| Compound | Symmetry | System | Functional | Maximum atomic moment m_max within PBEsol+U+V [Bohr magnetons] |
|---|---|---|---|---|
| F₆FeK₃ | Fm-3m, No. 225 | - | PBEsol+U+V (U and V by linear response) | 3.94 |
| CrF₆KPd | F-43m, No. 216 | element: Pd | PBEsol+U+V (U and V by linear response) | 2.46 |
| F₆HfNi | R-3, No. 148 | element: Ni | PBEsol+U+V (U and V by linear response) | 1.76 |
| BiCuO₃ | R3c, No. 161 | element: Cu | PBEsol+U+V (U and V by linear response) | 0.77 |
| F₃LiV | R-3, No. 148 | element: V | PBEsol+U+V (U and V by linear response) | 2.25 |
| Fe3VO6 | Pc | element: Fe | PBEsol+U+V (U and V by linear response) | 3.84 |
| AuF₆Pt | C2/c, No. 15 | element: Au | PBEsol+U+V (U and V by linear response) | 0.58 |
| potassium hexafluorocobaltate(III) | I4/m, No. 87 | element: Co | PBEsol+U+V (U and V by linear response) | 3.04 |